Simulation summary

Mg₂STe (I4̄2d)
functional: MACE-MPA-0 (machine-learned potential)
volume: 28.4 Å³ per atom

Al₂BiLaO₆ (R3), +2% biaxial strain in the (0001) plane
functional: DFT (LDA)
energy relative to the unstrained cell: 11.29 meV/atom
mean in-plane stress, positive in tension: 8.246 GPa